Simulation summary

At the r²SCAN level, an O atom (bonded to 1 In, 1 Ga and 1 Zn at 1.79 to 2.06 Å) in low-density a-InGaZnO4 (ρ = 5.24 g/cm³) (pristine structure from quench run 5) (remark: such values missed their lab check; a learned potential made the glass; the sign means little, as η is near 1) shows a ¹⁷O NMR quadrupolar coupling parameter C_Q of -3.99 MHz and an EFG asymmetry parameter η of 0.90.